Computed values

α-aluminum fluoride, Bi-for-Al substitution | DFT-HSE06 (remark: spin-orbit coupling matters here, and is left out; the host's gap may be too narrow) | transition level above valence band (+1/0) 2.46 eV | transition level below conduction band (+1/0) 8.09 eV
zinc blende Ge0.5Si0.5, Ce substitutional on Si (CeSi) | DD-RSH-CAM (remark: not converged with the cell's size; less sure for a partly filled d or f shell; a charge may not be stable; not checked against measurements) | transition level above valence band (+1/0) 0.45 eV | transition level below conduction band (+1/0) 0.56 eV | transition level above valence band (0/-1) 0.47 eV | transition level below conduction band (0/-1) 0.53 eV
alpha-alumina, Ca-Mg pair (CaAl–MgAl), in its lowest form at each charge | DD-r2SCAN (remark: the pair may not be bound; not checked against measurements) | transition level above valence band (-1/-2) 2.78 eV | pressure coefficient of the transition level's height above the valence band (-1/-2) 8 meV/GPa | pressure coefficient of the transition level's depth below the conduction band (-1/-2) 43 meV/GPa
Ta-on-W substitutional defect in suspended monolayer 2H-WSe2 subjected to 4% equibiaxial tension | rev-vdW-DF2 (remark: such values missed their lab check) | transition level above valence band (+1/0) -0.26 eV | transition level below conduction band (+1/0) 1.35 eV | transition level relative to the vacuum level (+1/0) -5.68 eV | transition level above valence band (0/-1) 0.44 eV | transition level below conduction band (0/-1) 0.65 eV | transition level relative to the vacuum level (0/-1) -4.98 eV
quartz (silica) (P3221, #154), C-P pair (CO–PSi), net spin 0 μB at charge +3 and 1 μB at charge +2 | DFT-r2SCAN (remark: one charge is never the lowest (negative U); the pair isn't bound at some charges; an unsure charge correction; this method missed its lab check) | transition level above valence band (+3/+2) 0.47 eV | transition level below conduction band (+3/+2) 6.14 eV
interstitial O in amorphous Ga-Zn oxide (Ga:Zn = 1:1), mean over sites | DFT-HSE06 (remark: a learned potential made the glass; not checked against measurements, and a related check on crystals missed) | transition level above valence band (0/-2) 1.48 eV
monoclinic gallium oxide, Be-C pair (BeGa–CO), in its lowest form at each charge | DFT-HSE06 (remark: its two charges lie on unlike sites or axes; not checked against measurements) | transition level above valence band (+3/+1) 2.95 eV | pressure coefficient of the transition level's height above the valence band (+3/+1) -6 meV/GPa | pressure coefficient of the transition level's depth below the conduction band (+3/+1) 52 meV/GPa
1T-HfS2 (P-3m1), Bi on S's site | DFT-HSE06 (remark: spin-orbit coupling matters here, and is left out; not checked against measurements) | transition level above valence band (+3/+1) 0.94 eV | transition level below conduction band (+3/+1) 0.93 eV
an adatom of W on the Se face on free-standing monolayer WSSe (Janus 2H) | dielectric-dependent range-separated hybrid r2SCAN (remark: the same atoms are lower as another defect; a charge is only barely stable; such values missed their lab check) | transition level above valence band (0/-1) 2.66 eV | transition level below conduction band (0/-1) 0.10 eV | transition level relative to the vacuum level (0/-1) -3.45 eV
aluminum antimonide (F-43m, #216), interstitial Li (Li_i) | HSE06 + a hydrogenic model with r2SCAN's band mass (remark: a lower state may be missing; spin-orbit coupling matters here, and is left out; this method missed its lab check) | transition level above valence band (+1/0) 1.72 eV | transition level below conduction band (+1/0) 0.03 eV
ScAl7N8 (Cm), Pt on Al's site, an ordered alloy, on the 2a site with 4 N neighbours at a mean 1.91 Å | DD-RSH-CAM (remark: spin-orbit coupling matters here, and is left out; less sure for a partly filled d or f shell; a charge may not be stable; the carriers may be the host's own) | transition level above valence band (+3/+2) 0.27 eV | transition level below conduction band (+3/+2) 5.74 eV
wurtzite BeO (P63mc), Re on Be's site | DD-RSH-CAM (remark: spin-orbit coupling matters here, and is left out; less sure for a partly filled d or f shell; the carriers may be the host's own; a charge may not be stable; the host's gap may be too wide) | transition level above valence band (+4/+3) 1.19 eV | transition level below conduction band (+4/+3) 10.47 eV
bixbyite indium oxide (Ia-3, #206), N-Si pair (NO–SiIn), in its lowest form at each charge | DFT-r2SCAN (remark: not checked against measurements) | transition level above valence band (+4/+3) 0.33 eV | pressure coefficient of the transition level's height above the valence band (+4/+3) -64 meV/GPa | pressure coefficient of the transition level's depth below the conduction band (+4/+3) 97 meV/GPa
Ni_S point defect in suspended monolayer 1T-SnS2 | r2SCAN+rVV10 + spin-orbit coupling (remark: the same atoms are lower as another defect; such values missed their lab check) | transition level above valence band (+2/+1) -0.33 eV | transition level below conduction band (+2/+1) 2.29 eV | transition level relative to the vacuum level (+2/+1) -7.44 eV | transition level above valence band (+1/0) 0.89 eV | transition level below conduction band (+1/0) 1.07 eV | transition level relative to the vacuum level (+1/0) -6.22 eV
rhombohedral LaAlO3 (R-3c), Au on La's site | G0W0@r2SCAN + r2SCAN relaxation energies (remark: spin-orbit coupling matters here, and is left out; less sure for a partly filled d or f shell; r2SCAN misplaces the host's 4f levels; a charge may not be stable; an unsure finite-size correction; the host's gap may be too narrow; not converged with the cell's size; not checked against measurements) | transition level above valence band (-3/-4) 5.51 eV
Al7BN8 (Cm, #8), interstitial Mn (Mn_i), an ordered alloy | DD-RSH-CAM (remark: a lower state may be missing; less sure for a partly filled d or f shell; this method missed its lab check) | transition level above valence band (+3/+2) 0.66 eV | transition level below conduction band (+3/+2) 5.23 eV | transition level above valence band (+2/+1) 3.24 eV | transition level below conduction band (+2/+1) 2.66 eV | transition level above valence band (+1/-1) 4.37 eV | transition level below conduction band (+1/-1) 1.52 eV
ordered In0.75Al0.25As (P-43m, #215), Nb substitutional on Al (NbAl), an ordered alloy | DD-RSH-CAM (remark: spin-orbit coupling matters here, and is left out; less sure for a partly filled d or f shell; a charge may not be stable) | transition level above valence band (+2/+1) 0.20 eV | transition level below conduction band (+2/+1) 0.96 eV
ordered Hf0.5Zr0.5O2 (Cmmm, #65), Cu substitutional on Hf (CuHf) | DD-RSH-CAM (remark: not converged with the cell's size; less sure for a partly filled d or f shell; this method missed its lab check) | transition level above valence band (0/-2) 1.61 eV | transition level below conduction band (0/-2) 4.91 eV
wurtzite ZnO (P63mc), Na on Zn's site next to a vacancy of O, net spin 0 μB at charge +1 and 1 μB at charge 0 | DFT-r2SCAN (remark: one charge is never the lowest (negative U); one charge would lose its carrier to a band; this method missed its lab check) | transition level above valence band (+1/0) 1.42 eV | transition level below conduction band (+1/0) -0.16 eV
ordered AlSb0.125As0.875 (F-43m, #216), H substitutional on As (HAs), an ordered alloy, on the 24g site with 4 Al neighbours at a mean 2.47 Å | r2SCAN with HSE06 band edges | transition level above valence band (+2/0) 0.63 eV | transition level below conduction band (+2/0) 1.02 eV
wurtzite AlN (P63mc), B on Al's site next to interstitial H, net spin 1 μB at charge 0 and 0 μB at charge -1, in a metastable form at charge -1 | DFT-HSE06 (remark: one charge is never the lowest (negative U)) | transition level above valence band (0/-1) 4.88 eV | transition level below conduction band (0/-1) 0.72 eV
substrate-free 1L 2H-WS2 with one Mn adatom | DFT-HSE06 (remark: such values missed their lab check) | transition level above valence band (+2/+1) -0.51 eV | transition level below conduction band (+2/+1) 2.87 eV | transition level relative to the vacuum level (+2/+1) -6.62 eV | transition level above valence band (+1/0) 1.64 eV | transition level below conduction band (+1/0) 0.72 eV | transition level relative to the vacuum level (+1/0) -4.47 eV
hexagonal lanthanum oxide, Hf-H pair (Hf_La–H_i), in its lowest form at each charge | DFT-HSE06 (remark: not checked against measurements) | transition level above valence band (+2/0) 3.35 eV | pressure coefficient of the transition level's height above the valence band (+2/0) -4 meV/GPa | pressure coefficient of the transition level's depth below the conduction band (+2/0) 9 meV/GPa
HfO2 (Pca21), N on O's site, on the O site with 4 Hf neighbours at a mean 2.18 Å, net spin 1 μB at charge 0 and 0 μB at charge -1, in a metastable form at charge 0 | DD-r2SCAN | transition level above valence band (0/-1) 2.07 eV | transition level below conduction band (0/-1) 4.81 eV